DFT results

At the PBEsol level, MnS [Cmc21] shows a lattice parameter along the a axis of 3.813 Å, a lattice parameter b of 6.411 Å and a lattice parameter c of 6.318 Å.

At the r2SCAN level, lutetium replacing tantalum (6-fold site) in TaN [P-62m, No. 189] (1 in 18) shows a lattice parameter along the a axis of 5.219 Å, a lattice parameter c of 2.922 Å, a mean dopant-site bond length (CN = 6) of 2.246 Å and a relative change in volume per atom of 1.126 %.

According to r2SCAN, indium replacing tin in Mg4HfSnO8 [F-43m, No. 216] (1 in 4) has a lattice parameter along the a axis of 8.603 Å, a mean dopant-site bond length (CN = 4) of 2.052 Å and a relative change in volume per atom of 0.500 %.

According to r2SCAN, silicon replacing oxygen in cubic antiperovskite Ca3GeO [Pm-3m, No. 221] (1 in 8) has a lattice parameter along the a axis of 4.802 Å, a mean dopant-site bond length (CN = 6) of 2.585 Å and a relative change in volume per atom of 6.354 %.

According to HSE06, Ga2VPO8 [P-4] has a lattice parameter along the a axis of 5.177 Å, a lattice parameter c of 7.775 Å, a density of 2.784 g/cm³, a nearest-neighbor distance averaged over all atoms of 1.644 Å and a mean interatomic distance between vanadium and its 4 nearest neighbouring atoms of 1.691 Å.

According to r2SCAN, calcium replacing gallium in InGaZnO4 [R3m, No. 160] (1 in 7) has a lattice parameter along the a axis of 3.329 Å, a lattice parameter c of 25.98 Å, a mean dopant-site bond length (CN = 5) of 2.202 Å and a relative change in volume per atom of 1.955 %.

At the r2SCAN level, Nb5Se4 [I4/m, No. 87] shows a lattice parameter along the a axis of 9.940 Å, a lattice parameter c of 3.446 Å, a density of 7.613 g/cm³, a nearest-neighbor distance averaged over all atoms of 2.637 Å and a mean interatomic distance between niobium and its 7 nearest neighbouring atoms of 2.751 Å. When it is measured, a = 9.868, c = 3.447 Å (Ti5Te4 type, single crystal, single-crystal X-ray diffraction).

According to r2SCAN, arsenic replacing tin in GeSi3C3Sn [Pm, No. 6] (1 in 4) has a lattice parameter along the a axis of 5.789 Å, a lattice parameter b of 3.267 Å, a lattice parameter c of 5.891 Å, a mean dopant-site bond length (CN = 4) of 2.313 Å and a relative change in volume per atom of -0.216 %.

At the r2SCAN level, NbWMo2 [F-43m, No. 216] shows a lattice parameter along the a axis of 6.376 Å, a density of 12.01 g/cm³, a nearest-neighbor distance averaged over all atoms of 2.761 Å and a shortest interatomic distance of 2.761 Å.

At the r2SCAN level, Sr2H2BrI [P4mm, No. 99] shows a lattice parameter along the a axis of 4.258 Å and a lattice parameter c of 8.052 Å.

At the r2SCAN level, N substituting for C (site 2 of 2) in HfNb4C3 [P63/mmc] (5.56% N) shows a lattice parameter along the a axis of 3.152 Å, a lattice parameter c of 25.53 Å, a mean dopant-site bond length (CN = 6) of 2.279 Å and a relative change in volume per atom of -0.040 %.

At the r2SCAN level, tin replacing gallium (next to 4 As) in Ga8P3As3Sb2 [Amm2, No. 38] (1 in 16) shows a lattice parameter along the a axis of 4.074 Å, a lattice parameter b of 8.145 Å, a lattice parameter c of 22.91 Å, a mean dopant-site bond length (CN = 4) of 2.660 Å and a relative change in volume per atom of 2.582 %.

At the r2SCAN level, LaRhGeO [P4/nmm, No. 129] shows a lattice parameter along the a axis of 4.130 Å, a lattice parameter c of 8.664 Å, a density of 7.427 g/cm³, a nearest-neighbor distance averaged over all atoms of 2.405 Å and a shortest interatomic distance of 2.383 Å.

At the r2SCAN level, Co2GeO4 [Fd-3m] shows a lattice parameter along the a axis of 8.273 Å. Experimentally, it has a = 8.317 Å (spinel).

According to r2SCAN, SOD-ZnO has a lattice parameter along the a axis of 5.593 Å.

At the r2SCAN level, cadmium replacing scandium in Sc2WRh9 [P4/mmm, No. 123] (1 in 8) shows a lattice parameter along the a axis of 3.870 Å, a lattice parameter c of 11.68 Å, a mean dopant-site bond length (CN = 12) of 2.767 Å and a relative change in volume per atom of 0.114 %.